Calculated properties

rev-vdW-DF2 run on adsorbed CH₃CH₂CH on Mo(321) finished: d(C_ads–Mo_surf), shortest = 2.17 Å, d(H_ads–Mo_surf), shortest = 2.01 Å, maximum C–H bond distance in the adsorbate = 1.16 Å, maximum C-C bond length within the adsorbate = 1.53 Å